| formula | system | theory | remark | result |
|---|---|---|---|---|
| a-InGaZnO (In:Ga:Zn = 4:1:1) | In atom (bonded to 5 O at 2.05 to 2.19 Å), defect-free, quenched sample 2 | r2SCAN | such values missed their lab check, which had only other elements; a learned potential made the glass; the sign means little, as η is near 1 | quadrupole coupling constant C_Q of ¹¹⁵In 82 MHz; electric-field-gradient (EFG) asymmetry η 0.96 |
| a-InGaZnO (In:Ga:Zn = 4:2:3) | In atom (bonded to 6 O; 2.75 Å from the defect) at interstitial H (charge +1; as a hydroxyl; nearest metals Zn at 2.2 Å, Zn at 2.6 Å, In at 2.6 Å, In at 2.7 Å and In at 2.8 Å) | r2SCAN | such values missed their lab check, which had only other elements; a learned potential made the glass | quadrupole coupling constant C_Q of ¹¹⁵In -184 MHz; electric-field-gradient (EFG) asymmetry η 0.70 |
| a-InGaZnO (In:Ga:Zn = 2:1:1) | In atom (bonded to 6 O; to 5 O without the defect; 2.87 Å from the defect) at interstitial H (charge -1; as a hydroxyl; nearest metals In at 2.7 Å, In at 2.8 Å, In at 2.9 Å, Ga at 2.9 Å and Ga at 2.9 Å) | r2SCAN | such values missed their lab check, which had only other elements; a learned potential made the glass; metals trap two of the electrons, and in HSE06 such forms are almost never as stable as charge +1; includes a lasting rearrangement of the glass; the sign means little, as η is near 1 | quadrupole coupling constant C_Q of ¹¹⁵In -247 MHz; electric-field-gradient (EFG) asymmetry η 0.90 |
| a-InGaZnO (In:Ga:Zn = 3:1:2) | In atom (with a share of the trapped electrons; neighbours O at 2.15, 2.15, 2.20 and 2.54 Å; nearest metal Ga at 2.84 Å; 1.81 Å from the defect) at an O vacancy (charge 0; the missing O was bonded to 2 In and 1 Ga; nearest metals Ga at 1.5 Å, In at 1.8 Å, In at 2.5 Å, Ga at 3.4 Å and Zn at 3.5 Å) | r2SCAN | such values missed their lab check, which had only other elements; a learned potential made the glass | quadrupole coupling constant C_Q of ¹¹⁵In -273 MHz; electric-field-gradient (EFG) asymmetry η 0.69 |
| InGaZnO4 in the amorphous phase | In atom (bonded to 5 O; to 6 O without the defect; 2.45 Å from the defect) at an O vacancy (charge 0; the missing O was bonded to 3 In and 1 Ga; nearest metals In at 1.9 Å, In at 2.0 Å, In at 2.5 Å, Ga at 2.5 Å and Ga at 2.9 Å) | LAK on r2SCAN geometries | such values missed their lab check, which had only other elements; a learned potential made the glass | quadrupole coupling constant C_Q of ¹¹⁵In -141 MHz |
| a-InGaZnO (In:Ga:Zn = 10:1:1) | In atom (with a share of the trapped electrons; neighbours O at 2.12, 2.14, 2.15, 2.21 and 2.25 Å; nearest metal Zn at 3.18 Å; 2.26 Å from the defect) at an O vacancy (charge 0; the missing O was bonded to 4 In; nearest metals In at 1.7 Å, In at 2.3 Å, In at 2.6 Å, In at 2.7 Å and Ga at 3.4 Å) | HSE06 on r2SCAN geometries | such values missed their lab check, which had only other elements; a learned potential made the glass; it may ionize in a larger cell | quadrupole coupling constant C_Q of ¹¹⁵In -95 MHz; electric-field-gradient (EFG) asymmetry η 0.57 |
| a-InGaZnO (In:Ga:Zn = 2:2:1) | In atom (bonded to 5 O; to 6 O without the defect; 3.27 Å from the defect) at interstitial H (charge +1; as a hydroxyl; nearest metals In at 2.5 Å, In at 2.7 Å, In at 2.7 Å, In at 2.7 Å and Zn at 2.7 Å) | r2SCAN | such values missed their lab check, which had only other elements; a learned potential made the glass; includes a lasting rearrangement of the glass | quadrupole coupling constant C_Q of ¹¹⁵In -322 MHz; electric-field-gradient (EFG) asymmetry η 0.18 |
| amorphous In-Ga-Zn oxide (In:Ga:Zn = 2:1:2) | In atom (bonded to 6 O; 3.39 Å from the defect) at an O vacancy (charge 0; the missing O was bonded to 1 In, 1 Ga and 1 Zn; nearest metals Zn at 1.7 Å, In at 1.8 Å, Ga at 2.4 Å, Zn at 2.9 Å and In at 3.2 Å) | HSE06 on r2SCAN geometries | such values missed their lab check, which had only other elements; a learned potential made the glass | quadrupole coupling constant C_Q of ¹¹⁵In -204 MHz |
| amorphous In-Ga-Zn oxide (In:Ga:Zn = 1:3:6) | In atom (bonded to 6 O at 2.08 to 2.31 Å), defect-free, quenched sample 2 | r2SCAN with semicore states | such values missed their lab check, which had only other elements; a learned potential made the glass | quadrupole coupling constant C_Q of ¹¹⁵In 193 MHz |
| a-InGaZnO (In:Ga:Zn = 3:2:1) | In atom (bonded to 6 O at 2.17 to 2.29 Å), defect-free, quenched sample 1 | r2SCAN with semicore states | such values missed their lab check, which had only other elements; a learned potential made the glass; the sign means little, as η is near 1 | quadrupole coupling constant C_Q of ¹¹⁵In 101 MHz |
| a-InGaO (In:Ga = 3:1) | In atom (bonded to 6 O; 2.88 Å from the defect) at interstitial H (charge +1; as a hydroxyl; nearest metals In at 2.4 Å, Ga at 2.7 Å, In at 2.7 Å, In at 2.8 Å and In at 2.9 Å) | HSE06 on r2SCAN geometries | such values missed their lab check, which had only other elements; a learned potential made the glass | quadrupole coupling constant C_Q of ¹¹⁵In -371 MHz |
| amorphous In-Ga oxide (In:Ga = 1:1) | In atom (bonded to 6 O at 2.02 to 2.47 Å), defect-free, quenched sample 1 | LAK on r2SCAN geometries | such values missed their lab check, which had only other elements; a learned potential made the glass | quadrupole coupling constant C_Q of ¹¹⁵In -281 MHz |